When ordered Hf₀.₅Zr₀.₅ScGa₂Sb₂ (I4mm) is calculated with DFT (LDA) (remark: doubtful: it includes the strain energy of another functional's geometry), the energy of mixing from HfSc3Ga4Sb4 and HfZr3Ga4Sb4 in the I4mm structure is 15.97 meV/atom.
When HfZr₂ScGa₄Sb₄ (Imm2) is calculated with rSCAN (remark: doubtful: it includes the strain energy of another functional's geometry), the energy of mixing from HfSc3Ga4Sb4 and HfZr3Ga4Sb4 in the I4mm structure is 11.11 meV/atom.